V4WC4O [R-3m] / HSE06 / volume: 9.1 Å³/atom
FeZn2InN [P4/mmm] / PBEsol+SOC (remark: not the ground state) / density of states within about 0.2 eV of the Fermi level: 0.520 states/eV per atom / largest spin moment on one atom: 0.646 μB / largest orbital moment on one atom, in size: 0.033 μB
SbGa2NAs2 [Imm2] / MACE-MPA-0 (machine-learned potential) / volume: 21.5 Å³/atom
Nb4Cu3 [I4/mmm] / GGA-PBEsol / density of states within about 0.2 eV of the Fermi level: 0.909 states/eV per atom
KrF2 [Fm-3m] / r2SCAN+D3(BJ) / density of states within about 0.2 eV of the Fermi level: 3.044 states/eV per atom / mean Fermi velocity: 0.912 10⁵ m/s / energy relative to the P42/mnm structure: 829.8 meV/atom
BaCoRhP2 [I-4m2] / GGA-PBEsol / density of states within about 0.2 eV of the Fermi level: 0.772 states/eV per atom / shear modulus (Hill average): 54.22 GPa / Young's modulus (Hill average): 136.8 GPa / elastic constant C11: 178.0 GPa / elastic constant C12: 63.21 GPa / elastic constant C13: 64.03 GPa
Mg2Cu3ZnS6 [P2/m] / r²SCAN / density of states within about 0.4 eV of the Fermi level: 0.343 states/eV per atom
C10H7N3 [P-1], +2.4% (010) biaxial strain / HSE06+D3(BJ) / computed band gap: 3.17 eV
Hf2NbGa2 [P4/mbm] / LAK (remark: doubtful: it includes the strain energy of another functional's geometry) / energy of formation: -0.48 eV/atom
LiYI4 [C2/m] / PET-OMat-S+D3(BJ) (machine-learned potential) / energy of formation: -1.62 eV/atom
Ba2CdO3 [I4/mmm] / r²SCAN / computed band gap: 2.06 eV
TaWCo9Cu [R3m] / SevenNet-0 (machine-learned potential) / shear modulus (Hill average): 58.26 GPa / Young's modulus (Hill average): 160.2 GPa / elastic constant C11: 313.0 GPa / elastic constant C12: 200.1 GPa / elastic constant C13: 153.5 GPa / elastic constant C33: 294.0 GPa